DFT results

## F at the coincidence interface of Al(111) with Ti-terminated TiN(111), one solute atom per 0.90 nm², matched at 13:12 surface cells, rotated by 16.1°, TiN strained by -1.7% and -1.7%
r2SCAN results
remark: not checked against measurements; an idealized interface, with no sites tried inside the TiN; the conductor would break within itself first; the fracture surfaces are metastable
free-surface segregation energy from its most stable form, off the lattice sites beside an empty Al site, in bulk Al (negative if bound) (solute on the TiN fracture surface): -2.91 eV